Simulation summary

Task: estimate the r²SCAN result for Pd6Mn2B (#225).
Answer: theoretical density 9.78 g cm⁻³, formation energy with respect to competing phases -57 meV atom⁻¹, cohesive energy (E_coh) 4.58 eV/atom and density of states at the Fermi level 0.18 per eV per atom

Task: estimate the r²SCAN result for A15 AuTa3.
Answer: theoretical density 17.37 g cm⁻³, formation energy with respect to competing phases 54 meV atom⁻¹, cohesive energy (E_coh) 6.88 eV/atom and density of states at the Fermi level 1.47 per eV per atom

Task: estimate the r²SCAN result for InSr5 (#14).
Answer: theoretical density 3.09 g cm⁻³, formation energy with respect to competing phases 19 meV atom⁻¹, cohesive energy (E_coh) 2.11 eV/atom and density of states at the Fermi level 0.69 per eV per atom

Task: estimate the r²SCAN+rVV10 result for CuPt-ordered Ga2SbAs (R3m).
Answer: theoretical density 5.48 g cm⁻³, formation energy with respect to competing phases 40 meV atom⁻¹ and cohesive energy (E_coh) 3.26 eV/atom

Q: What does r²SCAN give for Ti3C (#166) (without spin polarization)?
A: The theoretical density is 4.52 g cm⁻³, the cohesive energy (E_coh) is 5.94 eV/atom and the density of states at the Fermi level is 0.632 per eV per atom.

Q: What does r²SCAN+rVV10 give for Ir3Ru2Ba6CsO18 (#12)?
A: The theoretical density is 7.11 g cm⁻³, the formation energy with respect to competing phases is 40 meV atom⁻¹ and the cohesive energy (E_coh) is 5.36 eV/atom.

Q: What does r²SCAN+rVV10 give for TaAg3Se4 (#215)?
A: The theoretical density is 5.85 g cm⁻³, the formation energy with respect to competing phases is 11 meV atom⁻¹ and the cohesive energy (E_coh) is 4.01 eV/atom.

Q: What does r²SCAN give for Ca4Ta2O9 (P-3c1)?
A: The theoretical density is 5.49 g cm⁻³, the formation energy with respect to competing phases is 16 meV atom⁻¹ and the cohesive energy (E_coh) is 6.63 eV/atom.

Q: What does r²SCAN give for WScC2 (#227)?
A: The theoretical density is 9.46 g cm⁻³, the formation energy with respect to competing phases is -18 meV atom⁻¹, the cohesive energy (E_coh) is 7.28 eV/atom and the density of states at the Fermi level is 0.26 per eV per atom.

Task: estimate the r²SCAN+rVV10 result for Y5Li3Te8 (#166).
Answer: theoretical density 5.45 g cm⁻³, formation energy with respect to competing phases -5 meV atom⁻¹, cohesive energy (E_coh) 4.47 eV/atom and density of states at the Fermi level 0.26 per eV per atom

Task: estimate the r²SCAN+D4 result for La6SiTe5 (#164).
Answer: theoretical density 6.20 g cm⁻³, formation energy with respect to competing phases 39 meV atom⁻¹ and density of states at the Fermi level 0.53 per eV per atom

Q: What does r²SCAN give for MoSi2-type PdZr2 (#139)?
A: The theoretical density is 7.99 g cm⁻³, the formation energy with respect to competing phases is -35 meV atom⁻¹, the cohesive energy (E_coh) is 5.65 eV/atom and the density of states at the Fermi level is 0.61 per eV per atom.
Measurements on PdZr2 (amorphous) find a density of 7.97 g/cm³ (melt-spun metallic glass, nominal composition).

Q: What does r²SCAN give for Na2B4N5H (#62)?
A: The theoretical density is 2.03 g cm⁻³, the formation energy with respect to competing phases is 28 meV atom⁻¹ and the cohesive energy (E_coh) is 5.44 eV/atom.

Q: What does r²SCAN give for Ag3CdO4 (P-43n)?
A: The theoretical density is 7.78 g cm⁻³, the formation energy with respect to competing phases is 19 meV atom⁻¹, the cohesive energy (E_coh) is 3.04 eV/atom and the density of states at the Fermi level is 0.45 per eV per atom.

Task: estimate the r²SCAN result for CsInO2 (I-42d).
Answer: theoretical density 5.52 g cm⁻³, formation energy with respect to competing phases 2 meV atom⁻¹ and cohesive energy (E_coh) 3.86 eV/atom

Q: What does r²SCAN give for Mg2AsBr (#122)?
A: The theoretical density is 2.97 g cm⁻³, the formation energy with respect to competing phases is 171 meV atom⁻¹ and the cohesive energy (E_coh) is 2.87 eV/atom.